First-principles data

Compound, System, Functional, Remark, Result
bare Mo(110), "reaction MoF6 → MoF4* + F* + F* at a full inhibitor layer of acetylacetone (enol) (bound by Hacac → C5H7O2* + ½ H2; 3.3 per nm²), 1.54 nm² cell", optB88-vdW//r²SCAN+rVV10, "not checked against measurements; the adsorbed precursor is ionized, so this holds only at about one per cell; the inhibitors move aside, over an unknown barrier", barrier height measured from the adsorbed state 0.92 eV
Cu(111) (clean surface), "reaction [C6H5O]* + HfCl4 → Cl* + [C6H5O]HfCl3 at a full inhibitor layer of phenol (bound by phenol → C6H5O* + ½ H2; 4.7 per nm²), 1.48 nm² cell, gas at 10 Pa", transition-state theory on r²SCAN+rVV10, "not checked against measurements; a lower path may exist; from a constrained structure, not a true saddle; the top may be a constrained point on the way into the layer; with estimated vibrations", "log10(r_net / s⁻¹) per site at 150 °C, competing reactions neglected -7.2; log10(r_net / s⁻¹) per site at 250 °C, competing reactions neglected -5.7; log10(r_net / s⁻¹) per site at 350 °C, competing reactions neglected -4.7"
amorphous SiO2 surface with an OH density of 4.1 nm⁻², "reaction [C2H3O2]* + Mo(MeCp)(CO)2(NO) → [C2H3O2]Mo(MeCp)(CO)(NO)* + CO (Mo(MeCp)(CO)2(NO) = dicarbonyl(methylcyclopentadienyl)(nitrosyl)molybdenum) at a full inhibitor layer of acetic acid (bound by AcOH + OH* → C2H3O2* + H2O; 3.4 per nm²), less one molecule per cell,, 1.45 nm² cell, gas at 10 Pa", transition-state theory on optB88-vdW//r²SCAN+rVV10, "not checked against measurements; from a constrained structure, not a true saddle; one patch of a glass that a learned potential made; the slab has a lower form; with estimated vibrations", "activation energy for reaction out of the adsorbed state from the Arrhenius equation at 250 °C 1.51 eV; decadic logarithm of the rate coefficient in s⁻¹ for reaction out of the adsorbed state at 250 °C -2.0; log kb (base 10, backward reaction, s⁻¹) at 250 °C 12.6; log10 of the reaction probability per impingement at T = 250 °C -11.9"
amorphous TiO2 surface with an OH density of 4.1 nm⁻², "reaction O-H* + TiCl4 → O-TiCl3* + HCl at a full inhibitor layer of acetylacetone (enol) (bound by Hacac + OH* → C5H7O2* + H2O; 2.0 per nm²), less one molecule per cell,, 1.46 nm² cell", rev-vdW-DF2//r²SCAN+rVV10, not checked against measurements; one patch of a glass that a learned potential made, "ΔETS (vs. separated reactants) -0.20 eV; barrier height measured from the adsorbed state 0.46 eV; ETS(inhibited) − ETS(uninhibited), each at its best site 0.60 eV; E(adsorbed products) − E(separated reactants) -0.65 eV; ΔE, separated reactants → separated products -0.31 eV"
W(110) (clean surface), "tris(tert-butoxy)(hydroxy)silane adsorbed on a full inhibitor layer of (dimethylamino)trimethylsilane (bound by SiMe3(NMe2) → SiC5H14N* + ½ H2; 2.0 per nm²), 1.48 nm² cell, gas at 10 Pa", transition-state theory on optB88-vdW//r²SCAN+rVV10, not checked against measurements; with estimated vibrations, "log10(equilibrium coverage) of the molecularly adsorbed species at 250 °C, as a fraction of sites and with reactions neglected -5.7"
"hydrogen-terminated germanium (100) (2×1, one hydrogen per dimer atom) compared to amorphous HfO2 with 6.7 OH groups per square nanometer", "initial uptake of tetrakis(dimethylamido)hafnium with no inhibitor, precursor at 10 Pa", transition-state theory on rev-vdW-DF2//r²SCAN+rVV10 (no better than guessing on published processes), "this method missed its lab check on sticking probabilities; first steps on ideal surfaces, not a film's selectivity; one patch of a glass that a learned potential made; this approach missed its lab check on selectivity", log10 of the uptake rate on hydrogen-terminated germanium relative to HfO2 at 150 °C -2.9; log10 of the uptake rate on hydrogen-terminated germanium relative to HfO2 at 250 °C -3.6; log10 of the uptake rate on hydrogen-terminated germanium relative to HfO2 at 350 °C -3.9
bare amorphous HfO2, "reaction [C6H6N]* + Ru(tmm)(CO)3 → [C6H6N]Ru(tmm)(CO)2* + CO (Ru(tmm)(CO)3 = tricarbonyl(trimethylenemethane)ruthenium) at a full inhibitor layer of aniline (bound by aniline → C6H6N* + H*; 1.7 per nm²), less one molecule per cell,, 1.19 nm² cell, gas at 10 Pa", transition-state theory on rev-vdW-DF2//r²SCAN+rVV10, not checked against measurements; an unconfirmed saddle; one patch of a glass that a learned potential made; the reference layer relaxed to a lower form; with estimated vibrations, "log10(r_net / s⁻¹) per site at 150 °C, competing reactions neglected -10.2; log10(r_net / s⁻¹) per site at 250 °C, competing reactions neglected -8.4; log10(r_net / s⁻¹) per site at 350 °C, competing reactions neglected -7.1"
bare TiN(100) surface, "reaction EtI → I* + C2H5* (EtI = iodoethane), 1.16 nm² cell", optB88-vdW//r²SCAN+rVV10, not checked against measurements, E(adsorbed products) − E(separated reactants) -1.95 eV